Simulation summary

Crystal, Space group, Case, Theory, Remark, Result
LaTlSTe, R3m, -, HSE06, -, computed energy gap 2.2 eV
CuGa₂S₄, I-4, -, MACE-MPA-0 (machine-learned potential), -, B_0 38 GPa
CdZn₃Te₄, P-43m, lattice parameters set to PbZn₃Te₄ values, HSE06, without LO-TO splitting, highest phonon wavenumber at q = 0 (without LO–TO splitting) 153 1/cm
Sr₃ZnN₂O, P4/mmm, -, r2SCAN, -, "computed direct gap E_g,dir 1.343 eV"
RbK₂NaBr₄, P2/m, -1.5% biaxial strain parallel to (001), PBEsol, -, "lowest zone-center optical phonon frequency (negative if imaginary) 36.97 1/cm; mean electronic dielectric constant ε_∞ 2.703; n_avg (long-wavelength limit, mean over directions) 1.644"
W4S3Se5, P3m1, +2.4% biaxial strain in the (0001) plane, rVV10, -, lowest zone-center optical phonon frequency (negative if imaginary) 14.50 1/cm
Mn2OsSn, F-43m, -, TM, -, total magnetic moment per atom 1.8 μ_B/atom
PtAu, P4/nmm, -, HISS+SOC, -, average DOS within approximately ±0.2 eV of the Fermi level 0.453 states/eV per atom; mean Fermi velocity ⟨v_F⟩ 6.954 10⁵ m/s
GaCl₂I, C2/m, under 6 GPa, optPBE-vdW, -, lowest zone-center optical phonon frequency (negative if imaginary) -32.23 1/cm
AgCu₂Sn₄, R-3m, -, r2SCAN, doubtful, average DOS within approximately ±0.2 eV of the Fermi level 0.397 states/eV per atom
Ba₂HfFeO₆, Fm-3m, -, HSE06, -, average DOS within approximately ±0.2 eV of the Fermi level 0.120 states/eV per atom; degree of spin polarisation around E_F 100 %; maximum site-projected spin moment 3.793 Bohr magnetons
InAl₃Sb₂P₂, P3m1, -, HSE06, -, B_0 65 GPa
Ga₃AlBP₅, R3m, -, HSE06, -, "computed direct gap E_g,dir 1.614 eV"
Pt₆Zn₂N, P4/mmm, -, SevenNet-0 (machine-learned potential), doubtful: it relaxed to a cell whose proportions differ from the given one's by over 8%, B_0 280 GPa
MgZnSe2, R3m, -, PBEsol, -, hole eff. mass (directional harmonic avg.) 0.309 m0; Hill-averaged shear modulus G_H 19.75 GPa; Young's modulus (Voigt–Reuss–Hill average) 52.95 GPa; stiffness matrix element C11 87.48 GPa; stiffness matrix element C12 40.88 GPa
Ta₂P₃, P-6m2, -, rev-vdW-DF2, -, formation energy -0.7 eV per atom